First-principles data

crystal; case; method; remark; proton diffusivity relative to that of the deuteron at 100 °C; proton diffusivity relative to that of the deuteron at 200 °C; proton diffusivity relative to that of the deuteron at 300 °C; proton diffusivity relative to that of the deuteron at 400 °C
H interstitial in amorphous Sn-Zn-O (Sn:Zn = 1:2); structure 3, 154 atoms per cell; r2SCAN + transition-state theory; "a learned potential made the glass; not checked against measurements"; 2.3; 2.0; 1.8; 1.7